According to MACE-MPA-0 (machine-learned potential), cubic Pd$_{2}$ScSb [Fm$\bar{3}$m, #225] has a lowest optical phonon at the zone centre (negative if imaginary) of 86.64 cm⁻¹.